[r2SCANh] Sc2GeTe4 in C2/m: cell volume per atom = 29.9 Å³/atom